First-principles data

interstitial O in amorphous InGaZnO4 (at a site where it rests at charge 0 as a peroxide ion, with O bonded to Ga at 1.85 Å, In at 2.28 Å, In at 2.29 Å, and O bonded to Zn at 1.96 Å, In at 2.22 Å, Fermi level at the conduction band minimum, against ½O2) was studied in HSE06 (relaxed in HSE06) (remark: a learned potential made the glass; not checked against measurements, and a related check on crystals missed; one site in one model), where its formation energy (charge 0) equals 1.25 eV, its formation energy (charge -1) equals 0.62 eV and its formation energy (charge -2) equals -0.81 eV.